Calculated properties

| formula | symmetry | theory | remark | result |
|---|---|---|---|---|
| Ba₂SiSe₅ | Cm | r2SCAN+rVV10 and r2SCAN | signs depend on the cell's orientation | e31 coefficient 0.15 C/m²; e32 coefficient 0.09 C/m²; e33 coefficient -0.79 C/m²; e35 coefficient 0.31 C/m² |
| Bi₆FeNb₃O₁₈ | P1 | r2SCAN+U and HSE06 | signs depend on the cell's orientation | e11 coefficient 0.38 C/m²; e12 coefficient -0.26 C/m²; e13 coefficient 0.56 C/m²; e14 coefficient -0.32 C/m²; e15 coefficient -0.19 C/m²; e16 coefficient -4.05 C/m² |
| CaLaFeTiO₆ | Pc | r2SCAN+U and HSE06 | signs depend on the cell's orientation | e11 coefficient 0.49 C/m²; e12 coefficient -0.54 C/m²; e13 coefficient -0.16 C/m²; e15 coefficient -0.10 C/m²; e24 coefficient 0.05 C/m²; e26 coefficient 0.03 C/m² |
| Li₄Al₃Ge₃O₁₂I | P-43n | r²SCAN | signs depend on the cell's orientation | e14 coefficient 0.17 C/m² |
| La4Bi2O9 | P1 | r²SCAN | signs depend on the cell's orientation | e11 coefficient -0.84 C/m²; e12 coefficient -0.81 C/m²; e13 coefficient -0.52 C/m²; e14 coefficient 0.60 C/m²; e15 coefficient -0.09 C/m²; e16 coefficient 0.03 C/m² |
| Cu₃P₁₁ | Cm | r²SCAN | signs depend on the cell's orientation | e11 coefficient -0.09 C/m²; e12 coefficient 0.01 C/m²; e13 coefficient -0.02 C/m²; e15 coefficient -0.08 C/m²; e24 coefficient -0.03 C/m²; e26 coefficient 0.09 C/m² |
| Ca2LaRuO6 | Pc | r2SCAN and HSE06 | signs depend on the cell's orientation | e11 coefficient -0.23 C/m²; e12 coefficient 0.34 C/m²; e13 coefficient 0.12 C/m²; e15 coefficient -0.01 C/m²; e24 coefficient -0.13 C/m²; e26 coefficient 0.08 C/m² |
| MgGa₂TeSe₃ | P1 | r2SCAN+rVV10 and r2SCAN | signs depend on the cell's orientation | e31 coefficient 0.00 C/m²; e32 coefficient 0.04 C/m²; e33 coefficient -0.02 C/m²; e34 coefficient 0.01 C/m²; e35 coefficient -0.05 C/m²; e36 coefficient 0.16 C/m² |
| ZnInGaSe₂S₂ | C2 | r²SCAN | signs depend on the cell's orientation | e34 coefficient 0.11 C/m²; e36 coefficient -0.08 C/m² |
| TlSmP₂Se₆ | P2₁ | r2SCAN+rVV10 and r2SCAN | signs depend on the cell's orientation | e34 coefficient -0.06 C/m²; e36 coefficient -0.01 C/m² |
| BaB₂Se₄ | Cc | r2SCAN+rVV10 and r2SCAN | signs depend on the cell's orientation | e11 coefficient -0.05 C/m²; e12 coefficient -0.28 C/m²; e13 coefficient 0.00 C/m²; e15 coefficient 0.20 C/m²; e24 coefficient -0.07 C/m²; e26 coefficient -0.26 C/m² |
| Ag₂In₂GeS₆ | Cc | r²SCAN | signs depend on the cell's orientation | e31 coefficient 0.02 C/m²; e32 coefficient 0.06 C/m²; e33 coefficient -0.37 C/m²; e35 coefficient -0.12 C/m² |
| Cu₂SiSe₂S | Cmc2₁ | r²SCAN | signs depend on the cell's orientation | e15 coefficient -0.02 C/m²; e24 coefficient 0.09 C/m²; e31 coefficient -0.03 C/m²; e32 coefficient -0.14 C/m²; e33 coefficient -0.31 C/m² |
| HfPtSn | F-43m | r²SCAN | signs depend on the cell's orientation | e14 coefficient 0.00 C/m² |
| CuGeON | Pmc2₁ | r²SCAN | signs depend on the cell's orientation | e15 coefficient 0.02 C/m²; e24 coefficient -0.22 C/m²; e31 coefficient 0.03 C/m²; e32 coefficient 0.01 C/m²; e33 coefficient 0.58 C/m² |
| Ga₂AlCrO₆ | R3 | r2SCAN+U and HSE06 | signs depend on the cell's orientation | e11 coefficient -0.01 C/m²; e14 coefficient -0.04 C/m²; e15 coefficient -0.47 C/m²; e22 coefficient -0.23 C/m²; e31 coefficient -0.40 C/m²; e33 coefficient 0.26 C/m² |
| La2Zr2O7 | Cmc21 | r²SCAN | signs depend on the cell's orientation | e15 coefficient 0.18 C/m²; e24 coefficient -0.06 C/m²; e31 coefficient -1.51 C/m²; e32 coefficient 4.30 C/m²; e33 coefficient 1.24 C/m² |
| Ba2ZnGe2O7 | P-421m | r²SCAN | signs depend on the cell's orientation | e14 coefficient 0.14 C/m²; e36 coefficient -0.04 C/m² |
| Cu2FeGeSe4 | I-42m | r2SCAN and PBEsol+U | signs depend on the cell's orientation | e14 coefficient -0.13 C/m²; e36 coefficient -0.01 C/m² |
| ordered ZnSiAs₁.₅P₀.₅ | C2 | r²SCAN | signs depend on the cell's orientation | e34 coefficient 0.06 C/m²; e36 coefficient 0.02 C/m² |
| Ba₂ZnP₂ | Cmc2₁ | r2SCAN+rVV10 and r2SCAN | signs depend on the cell's orientation | e15 coefficient -0.05 C/m²; e24 coefficient -0.46 C/m²; e31 coefficient -0.16 C/m²; e32 coefficient -0.60 C/m²; e33 coefficient 0.41 C/m² |
| Ca₂TaN₃ | Cmc2₁ | r²SCAN | signs depend on the cell's orientation | e15 coefficient 0.17 C/m²; e24 coefficient 0.08 C/m²; e31 coefficient 0.34 C/m²; e32 coefficient 0.41 C/m²; e33 coefficient -1.65 C/m² |
| Na₆MnTe₄ | P6₃mc | r2SCAN+rVV10 and HSE06 | signs depend on the cell's orientation | e15 coefficient 0.08 C/m²; e31 coefficient 0.13 C/m²; e33 coefficient -0.36 C/m² |
| MgAl₂Si₆O₁₆ | P1 | r²SCAN | signs depend on the cell's orientation | e31 coefficient 0.11 C/m²; e32 coefficient 0.06 C/m²; e33 coefficient -0.06 C/m²; e34 coefficient -0.03 C/m²; e35 coefficient -0.01 C/m²; e36 coefficient 0.04 C/m² |